DFT results

tetragonal HfPd2Au(110) surface [P4/mmm], 12.1 Å film | HSE12s | density of states within about 0.2 eV of the Fermi energy: 0.345 states/eV per atom
monoclinic TaMo(010) surface [C2/m], 9.0 Å film | DFT-PBEsol | calculated E_g: 0.00 eV
Al7NAs6 [R3], neutral As interstitial, 42-atom cell | DFT (r2SCAN) | cell spin magnetic moment: 1.001 Bohr magnetons | highest spin magnetic moment among all atomic sites: 0.114 Bohr magnetons
orthorhombic Sc3CoCu2(010) surface [Cmmm], 13.4 Å film | hybrid DFT (HSE06) | calculated E_g: 0.00 eV
NbMn2S6, As_S (next to 1 Mn and 2 Nb) in a sheet, 1 in 18 | DFT (r2SCAN) | E_vac − E_F: 5.46 eV
EuNiGe3 [I4mm] | DFT-PBEsol | ΔH_f: -0.62 eV/atom
CaHg2 [P6/mmm], (11-20) surface, 12.2 Å film | DFT-PBEsol (remark: doubtful) | density of states within about 0.2 eV of the Fermi energy: 0.644 states/eV per atom
NbSn2S4Se2 [C2/m], neutral Se vacancy, 27-atom cell | r2SCAN+D3(BJ) | density of states within about 0.4 eV of the Fermi energy: 0.283 states/eV per atom
RuB2 [Pmmn], Ca substituting for Ru, 1 in 8 | DFT (r2SCAN) | unit cell dimension a: 2.868 Å | unit-cell edge length b: 4.675 Å | c-axis lattice parameter: 4.156 Å | average distance from the dopant site to its 8 nearest neighbors: 2.388 Å | relative change in volume per atom: 3.662 %
W3MoS3Te5 [P1], neutral W vacancy (site 1 of 3), 24-atom cell | hybrid DFT (HSE06) | calculated HOMO-LUMO gap: 0.000 eV
trigonal K2Mg2Si2O7(10-10) surface [P-31m], 13.2 Å film | r2SCAN+rVV10 | calculated E_g: 3.85 eV
SnSi11 [C222], neutral Sn-on-Si antisite (site 5 of 5), 24-atom cell, Sn-rich | PET-MAD-S 1.6 (machine-learned potential) | E_form: 0.69 eV
tetragonal Ca2MgCu3As4 [P-4m2] | hybrid DFT (HSE06) | density of states within about 0.4 eV of the Fermi energy: 0.087 states/eV per atom
monoclinic RhPO5 [C2/c], neutral P_i, 28-atom cell, from the pure elements | SevenNet-l3i5 (machine-learned potential) | E_form: -4.52 eV
full-Heusler MnFe2Si | HISS | density of states within about 0.4 eV of the Fermi energy: 0.561 states/eV per atom | degree of spin polarisation around E_F: -53.98 % | highest spin magnetic moment among all atomic sites: 3.142 Bohr magnetons
trigonal Be2HgZnTe4(11-20) surface [P3m1], 8.3 Å film | DFT-PBEsol | valence band maximum below the vacuum level: 5.24 eV
trigonal CsKTeSe [P3m1] | DFT (r2SCAN) | B_0: 13 GPa
tetragonal Nb5Cu(110) surface [P4/mmm], 9.3 Å film | DFT (r2SCAN) | γ_surf: 2.27 J/m2
tetragonal Ti4RuAg(110) surface [P4/mmm], 6.4 Å film | hybrid DFT (HSE06) (remark: doubtful: it includes the strain energy of another functional's geometry) | γ_surf: 2.25 J/m2
monoclinic Sr4Ca3Au2 [C2/m] | DFT (r2SCAN) | density of states within about 0.2 eV of the Fermi energy: 0.905 states/eV per atom
YSc2N3 [P-3m1], neutral N vacancy (next to 6 Sc), 24-atom cell, from the pure elements | WC (remark: doubtful: it includes the strain energy of another functional's geometry) | E_form: 4.11 eV
monoclinic MgCu2SiSe3Te [Cm] | hybrid DFT (HSE06) | ΔH_f: -0.61 eV/atom
cubic tricopper nitride [Pm-3m] | SOGGA | calculated HOMO-LUMO gap: 0.043 eV
NiCu4Al2 [Cm], (010) surface, 8.9 Å film | DFT (r2SCAN) | calculated E_g: 0.00 eV
triclinic InSb3S2Te4 [P1], 2D slab, 1 layer | vdW-DF | electron band mass: 0.51 mₑ
CsLiPbSe2 [C2/m], (001) surface, 9.8 Å film | DFT (LDA) | CBM depth below vacuum: 2.38 eV
GdSi, (010) film, about 8 Å thick | HISS | net spin moment: 3.77 μ_B/atom
rhombohedral tricalcium tungstate [R-3], Br_O (site 2 of 2), 1 in 24 | hybrid DFT (HSE06) | substitution energy E_sub: 3.58 eV
cubic AuNi5Se8 [F-43m], neutral Va_Se (next to 4 Ni), 28-atom cell, from the pure elements | TM (remark: doubtful: it includes the strain energy of another functional's geometry) | E_form: 1.96 eV
cubic TaCr2 [Fd-3m], Sn_Ta, 1 in 8 | DFT (r2SCAN) | substitution energy E_sub: 0.74 eV
Sn4AsTe7 [P-3m1], P substituting for Te (site 4 of 4), 1 in 21 | optB88-vdW | density of states within about 0.4 eV of the Fermi energy: 0.450 states/eV per atom
Cs2TcBr6, slab cut parallel to the (110) plane, about 11 Å thick (on the ordered crystal's own axes), with I for the outermost Br | HSE03 (remark: doubtful: the run may have ended in a false, metastable or unconverged electronic or spin state) | calculated E_g: 0.00 eV